Simulation summary

With PET-OMat-S (machine-learned potential), we obtain for Pd4GeSi3 in Pm a formation energy of -0.50 eV per atom.
Calculations on ZrTiCu2 in Cm with GGA-PBEsol yield a formation energy of -0.08 eV per atom.
Calculations on cubic Al2Ti in Fm-3m, no. 225 with GGA-PBEsol yield a formation energy of 0.28 eV per atom.
Experiment gives MgZn (phase not stated) a formation enthalpy of -17.6 kJ/mol. Calculations on orthorhombic MgZn in Pmmn, no. 59 with PET-OMat-S (machine-learned potential) yield a formation energy of -0.01 eV per atom.
With GGA-PBEsol, we obtain for monoclinic In6P4SbAs in Pm, no. 6 a formation energy of -0.16 eV per atom.
With DFT-LDA, we obtain for TaNbAl6 in C2/m (remark: doubtful: it includes the strain energy of another functional's geometry) a formation energy of -0.38 eV per atom.
Calculations on tetragonal CsRbK2Nb4O12 in I4/mmm, no. 139 with r2SCAN+rVV10 yield a formation energy of -2.74 eV per atom.
Calculations on LiAgTaNbTe6 in Cm with r2SCAN+SOC (remark: doubtful: it includes the strain energy of another functional's geometry) yield a formation energy of -0.42 eV per atom.
Calculations on a two-dimensional crystal of MoS2 with PET-OMat-S (machine-learned potential) yield a formation energy of -0.90 eV per atom.
Calculations on a two-dimensional crystal of monoclinic MoSeTe in Cm, no. 8 (layer number N = 1) with PET-OMAD-S+D3(BJ) (machine-learned potential) yield a formation energy of -0.28 eV per atom.
With r²SCAN, we obtain for monoclinic Ti3Nb2Ru5 in P2/m, no. 10 a formation energy of -0.61 eV per atom.
Calculations on hexagonal La3Y in P63/mmc, no. 194 with GGA-PBE yield a formation energy of 0.03 eV per atom.
With PET-OMat-S (machine-learned potential), we obtain for Zn2In2Se3S in P4/mmm a formation energy of -0.41 eV per atom.
Calculations on Co3V2Si4 in P-3m1 with PET-OMat-S (machine-learned potential) yield a formation energy of -0.31 eV per atom.
With WC, we obtain for monoclinic Al2HfMoO8 in Cm, no. 8 (remark: doubtful: it includes the strain energy of another functional's geometry) a formation energy of -2.74 eV per atom.
With PET-MAD-S 1.6 (machine-learned potential), we obtain for cubic CsRb3Au4 in Im-3m, no. 229 a formation energy of -0.30 eV per atom.